Calculated properties

tetragonal Ge2Se3Sn2Te (space group P4/mmm)
functional: DFT-r2SCAN
volume: 26.1 Å3/atom

LaCeBr6 (space group P-6)
functional: PBE+D3(BJ)+U
magnetic moment: 0.12 Bohr magnetons per atom

rock-salt ScAs (space group Fm-3m)
functional: DFT-PBEsol
average DOS within approximately ±0.2 eV of the Fermi level: 0.133 states/eV per atom
G_VRH: 58.63 GPa
E_VRH: 145.6 GPa
single-crystal elastic constant C11: 216.4 GPa
single-crystal elastic constant C12: 32.46 GPa
single-crystal elastic constant C44: 43.02 GPa

orthorhombic Al4AsP2Sb (space group Pmm2)
functional: DFT-PBEsol
average electron effective mass: 0.27 m_e